Computed values

| compound | system | method | remark | result |
|---|---|---|---|---|
| reaction Ru(Me-amd)2(CO)2* → Ru(Me-amd)(CO)2* + Me-amd* on Ru(0001) precovered with 1.3 Me-amd per nm² | 1.59 nm² cell, Me-amd: N,N'-dimethylacetamidinate | harmonic transition-state theory on optB88-vdW//rev-vdW-DF2 | the same calculation in rev-vdW-DF2 missed its lab check on clean surfaces' barriers; the search may have missed a lower arrangement of the layer; may be too fast, as any rise to the separated fragments isn't counted | log₁₀ of the forward rate constant kf (s⁻¹) at 200 °C 9.0; log₁₀ of the forward rate constant kf (s⁻¹) at 300 °C 9.8; log₁₀ of the forward rate constant kf (s⁻¹) at 400 °C 10.3; log10 of the reactive sticking probability at 300 °C, assuming no blocking by the layer 0.0 |
| loss of one H atom from adsorbed CH₃CH₂OH to the Ir(111) surface, leaving CH₂CH₂OH* and H*, at a CO precoverage of 7.8 per nm² | 1.03 nm² cell | harmonic transition-state theory on r2SCAN+rVV10//rev-vdW-DF2 | the same calculation in rev-vdW-DF2 missed its lab check on clean surfaces' barriers; the layer rearranges into a higher form than its reference, and a lower one may exist; the barrier may be too high, as the path starts above the reactants' lowest state | log₁₀ of the forward rate constant kf (s⁻¹) at 200 °C 1.3; log₁₀ of the forward rate constant kf (s⁻¹) at 300 °C 3.2; log₁₀ of the forward rate constant kf (s⁻¹) at 400 °C 4.5; log10 of the reverse rate coefficient in s⁻¹ per surface site at 300 °C, for unit coverages of the reacting species 5.8 |
| loss of one H atom from adsorbed H₂O to the Mo(110) surface, leaving OH* and H*, at a N(CH₃)₂ precoverage of 4.5 per nm² | 1.12 nm² cell | harmonic transition-state theory on r2SCAN+rVV10//rev-vdW-DF2 | the same calculation in rev-vdW-DF2 missed its lab check on clean surfaces' barriers; the layer rearranges into a higher form than its reference, and a lower one may exist | log₁₀ of the forward rate constant kf (s⁻¹) at 200 °C 9.5; log₁₀ of the forward rate constant kf (s⁻¹) at 300 °C 9.9; log₁₀ of the forward rate constant kf (s⁻¹) at 400 °C 10.2; log10 of the reverse rate coefficient in s⁻¹ per surface site at 300 °C, for unit coverages of the reacting species -4.1 |
| C₂H₆* → 2 CH₃* on Rh(100) | - | harmonic transition-state theory on r2SCAN+rVV10//rev-vdW-DF2 | the same calculation in rev-vdW-DF2 missed its lab check on barriers | log₁₀ of the forward rate constant kf (s⁻¹) at 200 °C -4.3; log₁₀ of the forward rate constant kf (s⁻¹) at 300 °C -1.5; log₁₀ of the forward rate constant kf (s⁻¹) at 400 °C 0.4; log10 of the reverse rate coefficient in s⁻¹ per surface site at 300 °C, for unit coverages of the reacting species -2.3; log10 of the reactive uptake coefficient per gas-surface collision at T = 300 °C -12.1 |